At the ωB97M-V//ωB97X-D3(BJ) level, gaseous InH2(OiPr) (name: dihydrido(isopropoxo)indium) (remark: not checked against measurements) shows an ionisation energy (vertical) of 9.32 eV, an ionization energy (adiabatic) of 8.55 eV, a vertical electron affinity of 0.07 eV, an AEA of 0.71 eV and a negative-ion vertical detachment energy of 1.56 eV.

According to r2SCAN, Cu at the Al(111)/TiN(111) coincidence interface with Ti-terminated TiN (one solute atom per 0.90 nm², matched at 13:12 surface cells, rotated by 16.1°, TiN strained by -1.7% and -1.7%) (remark: not checked against measurements; an idealized interface, with no sites tried inside the TiN) has a solute binding energy at the most stable site relative to a substitutional site in bulk Al, negative if bound of -0.18 eV.